Simulation summary

r2SCAN with HSE06's shift predicts that non-crystalline SiTeSe (atomic ratio Si:Te:Se = 17:55:28) (remark: a learned potential made the glass; this method failed a lab check: Tauc gap, between like materials) has a computed Tauc bandgap E_g of 0.835 eV. r2SCAN with HSE06's shift predicts that non-crystalline Ti₂₉.₇Si₃.₇O₆₆.₇ (remark: a learned potential made the glass) has a computed Tauc bandgap E_g of 4.05 eV and a refractive index at 633 nm of 2.295. r2SCAN with HSE06's shift predicts that non-crystalline As₃Te₂Se₅ (remark: a learned potential made the glass; this method failed a lab check: Tauc gap, between like materials) has a computed Tauc bandgap E_g of 1.14 eV. r2SCAN with HSE06's shift gives amorphous As9Ge6Se72S13 (remark: a learned potential made the glass; this method failed a lab check: Tauc gap, between like materials) a computed Tauc bandgap E_g of 1.60 eV. r2SCAN with HSE06's shift predicts that non-crystalline Hf₂₅.₉La₁₀.₆O₅₅.₃N₈.₃ (remark: a learned potential made the glass) has a computed Tauc bandgap E_g of 4.10 eV and a refractive index at 633 nm of 2.169. r2SCAN with HSE06's shift predicts that amorphous Hf83Lu12La5 oxynitride with 50% N (remark: a learned potential made the glass) has a computed Tauc bandgap E_g of 3.24 eV and a refractive index at 633 nm of 2.459. r2SCAN with HSE06's shift gives non-crystalline AsTeSe (atomic ratio As:Te:Se = 33:30:37) (remark: a learned potential made the glass; this method failed a lab check: Tauc gap, between like materials) a computed Tauc bandgap E_g of 1.04 eV. r2SCAN with HSE06's shift gives non-crystalline Si₁₈.₂Ba₉.₁Zr₉.₁O₆₃.₆ (remark: a learned potential made the glass) a computed Tauc bandgap E_g of 5.71 eV and a refractive index at 633 nm of 1.718.